Simulation summary

## InAl6P7 [I-4m2], Si substituting for P (site 1 of 4), 1 in 14
TASK results
calculated maximum bandgap in the neighbourhood of the Fermi energy: 1.930 eV
calculated E_LUMO − E_HOMO: 0.000 eV

## tetragonal ordered ZnS₀.₅Se₀.₂₅Te₀.₂₅ [P4̄m2, tetragonal], As_S, substitution level 1/8
rev-vdW-DF2 results
calculated maximum bandgap in the neighbourhood of the Fermi energy: 0.860 eV
calculated E_LUMO − E_HOMO: 0.000 eV